Calculated properties

Compound	Space group	lab value	Method	C33 [GPa]	C44 [GPa]	C66 [GPa]
CdSiP2	I-42d	-	revTPSS	98.5	50.7	47.3
CsH₂PO₄	P2₁/m	-	LDA	44.3	10.4	9.7
Bi₂ZnB₂O₇	Pba2	-	vdW-DF2	157	50.8	43.5
rock-salt YbSe	Fm3̄m	-	HSE06	119	28.6	28.6
chalcopyrite CdSnAs₂	-	-	MS2	72.0	31.5	31.4
uvarovite garnet Ca₃Cr₂Si₃O₁₂	-	C44 = 84 GPa (uvarovite, garnet, single crystal, 298 K)	r²SCAN+rVV10	318	86.9	86.9
alpha-Gd	-	C33 = 71.91 GPa (hexagonal, single crystal, 298 K), C44 = 20.8 GPa (single crystal)	HSE06	81.0	26.1	27.2
rock-salt AgBr	-	C44 = 7.2 GPa (bromyrite, single crystal, 299 K)	RPBE	32.7	7.6	7.6